{"compound": "monoclinic Cr3Te4(001)", "system": "12.3 Å thick film", "method": "PET-OMat-S (machine-learned potential)", "surface formation energy [J/m^2]": 0.77}
{"compound": "AlN", "space_group": "Fm-3m", "system": "(001) surface, 4.0 Å film", "method": "rSCAN", "remark": "doubtful: it includes the strain energy of another functional's geometry", "surface formation energy [J/m^2]": 1.49}